When CsCl-type TlBr in Pm-3m (on the r2SCAN+rVV10 structure) is calculated with hybrid DFT (HSE06) (remark: on the structure from r²SCAN+rVV10, of the electrons alone, at long wavelengths), the RI is 2.35 and the Δn is 0.000. Measurements on it find a refractive index of 2.4 (298 K).
We ran hybrid DFT (HSE06) on hexagonal LiIO3 in P63 (remark: of the electrons alone, at long wavelengths) and found that its RI is 1.78 and its Δn is 0.129. In the lab, LiIO3 (P63) shows a refractive index of 1.86 (single crystal) and a size of the birefringence of 0.15 (α, single crystal, approximate, no - ne).
When hexagonal LiBa4Ta3O12 in P63mc is calculated with HSE06+D3 (remark: of the electrons alone, at long wavelengths), the RI is 2.04 and the Δn is 0.0548.
We ran PBE+D3 on orthorhombic Na2W2O7 in Cmce (remark: D3 may have made this false; of the electrons alone, at long wavelengths) and found that its RI is 1.80 and its Δn is 0.226.